DFT results

r2SCAN meta-GGA gives a Ga atom (neighbours O at 1.84, 1.86, 1.87 and 1.88 Å; nearest metal Zn at 2.97 Å; 4.47 Å from the defect) at an O vacancy (charge +1; the missing O was bonded to 1 Ga and 2 Zn; nearest metals Ga at 1.6 Å, Zn at 2.0 Å, Zn at 2.4 Å, Ga at 2.7 Å and Ga at 2.7 Å) in a-InGaZnO4 (cooling rate 270 K/ps) (remark: a learned potential made the glass; this form is never the stable one in HSE06) a s-channel spin population in the atom's projector augmented-wave sphere of 0.004 electrons, a p-electron spin moment of the atom within its PAW sphere of 0.004 electrons and a d spin density integrated over the atom's PAW sphere of 0.001 electrons.